Task: estimate the vdW-DF3-opt2 result for CdI2-type SiS$_2$ (under uniaxial strain of +1% in the [11$\bar{2}$0] direction).
Answer: energy relative to the unstrained cell 1.035 meV/atom and uniaxial stress, positive in tension 1.813 GPa

Task: estimate the r2SCAN meta-GGA result for AcCsTeSe (R3m) (under uniaxial strain of -0.5% in the [11$\bar{2}$0] direction).
Answer: energy relative to the unstrained cell 0.130 meV/atom and uniaxial stress, positive in tension -0.195 GPa

Q: What does PET-OMat-S (machine-learned potential) give for Pd$_4$Ba$_4$Te$_3$Se (Imm2) (under biaxial strain of +1% in the (010) plane)?
A: The energy relative to the unstrained cell is 2.227 meV/atom and the mean in-plane stress, positive in tension is 1.211 GPa.

Q: What does MACE-MPA-0 (machine-learned potential) give for Au$_2$Ti (I4/mmm) (under biaxial strain of +2.4% in the (100) plane)?
A: The energy relative to the unstrained cell is 10.56 meV/atom and the mean in-plane stress, positive in tension is 3.702 GPa.

Q: What does DFT (PBEsol) give for BeCsBrCl$_2$ (Cc) (uniaxial strain ∥ [100]: +2.4%, transverse dimensions constant)?
A: The energy relative to the unstrained cell is 1.175 meV/atom and the uniaxial stress, positive in tension is 0.487 GPa.

Q: What does SevenNet-l3i5+D3(BJ) (machine-learned potential) give for La$_3$NOS$_2$ (C2/m) (+0.75% shear deformation between [100] and [010])?
A: The energy relative to the unstrained cell is 0.126 meV/atom and the shear stress is 0.247 GPa.

Task: estimate the r2SCAN meta-GGA result for IrAgK$_2$Cl$_6$ (P$\bar{3}$m1) (uniaxial strain ∥ [1$\bar{1}$00]: +1%, transverse dimensions constant).
Answer: energy relative to the unstrained cell 0.241 meV/atom and uniaxial stress, positive in tension 0.268 GPa

Task: estimate the PET-OMAD-S (machine-learned potential) result for Mo$_2$VHf$_2$ (R$\bar{3}$m) (under uniaxial strain of +2.4% in the [11$\bar{2}$0] direction).
Answer: energy relative to the unstrained cell 2.398 meV/atom and uniaxial stress, positive in tension 2.033 GPa